Crystal; Symmetry; Theory; Result
(0001)-oriented FeCoPt7 surface; P312; DFT-r2SCAN; work function 5.26 eV
(02-27)-oriented ordered Sr0.5Ca1.5PI surface; R-3m; DFT-r2SCAN; surface energy 0.43 J/m2